DFT results

Compound & System & Functional & Remark & Result \\
\hline
Bi-doped 4H-SiC (P6₃mc, 1.56% of C sites substituted, 7.6×10²⁰ cm⁻³) & neutral dopants periodically arranged on hexagonal sites (4 Si neighbors, symmetry 3m), undoped lattice constants from r2SCAN, SOC omitted & HSE06 on r2SCAN geometries & this method missed its lab check; another form is close in energy, and other methods may prefer it & conductivity effective mass along c (pristine host, rigid-band model, same electron density) 0.559 mₑ; conductivity effective mass perpendicular to c (pristine host, rigid-band model, same electron density) 0.364 mₑ \\
Si3Ge (P-4m2) doped to a level of 3.8×10²⁰/cm³ by replacing 1.04% of its Si with P & ordered alloy, periodic array of neutral dopants, site next to 4 Si, undoped r2SCAN lattice, site symmetry -42m, no SOC & DFT-r2SCAN & the same calculation in HSE06 missed its lab check; another form is close in energy, and other methods may prefer it & conductivity effective mass along c (pristine host, rigid-band model, same electron density) 0.362 mₑ; conductivity effective mass perpendicular to c (pristine host, rigid-band model, same electron density) 0.479 mₑ \\
Zn2SnO4 (P4122), with 3.12% of O replaced by H (1.5 × 10^21 cm^-3) & periodic array of neutral dopants, site beside 3 Zn and 1 Sn, at the undoped r2SCAN lattice, site symmetry 1, no SOC & TASK on r2SCAN geometries & the same calculation in HSE06 missed its lab check & conductivity effective mass along c (pristine host, rigid-band model, same electron density) 0.482 mₑ; conductivity effective mass perpendicular to c (pristine host, rigid-band model, same electron density) 0.489 mₑ \\
ZnO (space group P63mc) doped with 1.2×10²¹ cm⁻³ As (2.78% of the Zn sublattice) & neutral dopants repeated periodically, r2SCAN lattice constants of the undoped host, site symmetry m (C_s), SOC neglected & DFT-r2SCAN & the same calculation in HSE06 missed its lab check; another form is close in energy, and other methods may prefer it & conductivity effective mass along c (pristine host, rigid-band model, same electron density) 0.457 mₑ; conductivity effective mass perpendicular to c (pristine host, rigid-band model, same electron density) 0.477 mₑ \\
GaAlAs2 (P-4m2) with Mg on 12.5% of the Al sites (1.4×10²¹ cm⁻³) & ordered alloy, periodic array of neutral dopants, at the undoped r2SCAN lattice, no spin-orbit coupling & HSE06 on r2SCAN geometries & this method missed its lab check & optical effective mass along c of the undoped host in the rigid-band approximation at the same hole concentration 0.493 mₑ; optical effective mass in the plane normal to c of the pure host with the Fermi level rigidly shifted to give the same hole density 0.495 mₑ \\
zirconium-doped 2H-MoS2 (P63/mmc) at a doping concentration of 2.3×10²¹ cm⁻³ (12.5% of Mo sites) & layered bulk crystal, periodic neutral dopants, pristine r2SCAN+rVV10 cell, no SOC & LAK on r2SCAN+rVV10 geometries & the same calculation in HSE06 missed its lab check & optical effective mass along c of the undoped host in the rigid-band approximation at the same hole concentration 1.61 mₑ; optical effective mass in the plane normal to c of the pure host with the Fermi level rigidly shifted to give the same hole density 0.937 mₑ \\
Zn2SnO4 (P4122), with 12.5% of Zn replaced by Ce (3.1 × 10^21 cm^-3) & uncharged dopants in a regular array, each next to 4 oxygen atoms, r2SCAN lattice as before doping, SOC ignored & DFT-r2SCAN & the same calculation in HSE06 missed its lab check & conductivity effective mass along c (pristine host, rigid-band model, same electron density) 0.580 mₑ; conductivity effective mass perpendicular to c (pristine host, rigid-band model, same electron density) 0.596 mₑ \\
C-substituted InN (P63mc, In-site dopant fraction 2.78%, dopant density 8.9×10²⁰ cm⁻³) & neutral dopants repeated periodically, r2SCAN lattice constants of the undoped host, site symmetry m (C_s), SOC neglected & HSE06 on r2SCAN geometries & this method missed its lab check & conductivity effective mass along c (pristine host, rigid-band model, same electron density) 0.361 mₑ; conductivity effective mass perpendicular to c (pristine host, rigid-band model, same electron density) 0.396 mₑ \\
R3m InGaZnO4 with Ta substituted for 4% of the Ga atoms (4.9×10²⁰ cm⁻³) & ordered uncharged dopants in a crystal with separate gallium and zinc layers, r2SCAN-optimized lattice of the undoped material, spin-orbit effects ignored & TASK on r2SCAN geometries & the same calculation in HSE06 missed its lab check & conductivity effective mass along c (pristine host, rigid-band model, same electron density) 0.444 mₑ; conductivity effective mass perpendicular to c (pristine host, rigid-band model, same electron density) 0.415 mₑ \\
substitutionally Br-doped HfS2 (P-3m1, 2.08% of S sites, 6.2×10²⁰ cm⁻³) & layered bulk crystal, periodic neutral dopants, pristine r2SCAN+rVV10 cell, no SOC & HSE06 on r2SCAN+rVV10 geometries & this method missed its lab check & conductivity effective mass along c (pristine host, rigid-band model, same electron density) 3.99 mₑ; conductivity effective mass perpendicular to c (pristine host, rigid-band model, same electron density) 0.468 mₑ \\
iodine-doped 2H-MoS2 (P63/mmc) at a doping concentration of 2.3×10²¹ cm⁻³ (6.25% of S sites) & layered bulk crystal, periodic neutral dopants, pristine r2SCAN+rVV10 cell, no SOC & LAK on r2SCAN+rVV10 geometries & the same calculation in HSE06 missed its lab check & conductivity effective mass along c (pristine host, rigid-band model, same electron density) 1.21 mₑ; conductivity effective mass perpendicular to c (pristine host, rigid-band model, same electron density) 0.729 mₑ \\